First-principles data

r2SCAN meta-GGA run on Hf3TiO8 (space group P-1), (11-2) surface finished: surface energy per unit area = 1.3 J/m2
r2SCAN meta-GGA run on K8NaAg7Bi8Cl40 (space group C2), (11-2) surface finished: surface energy per unit area = 0.1 J/m2
r²SCAN+rVV10 run on Li2PbGeS4 (space group I-42m), (100) face finished: surface energy per unit area = 0.6 J/m2
r2SCAN meta-GGA run on Cu9In11Se20 (space group I-4), (130) face finished: surface energy per unit area = 0.3 J/m2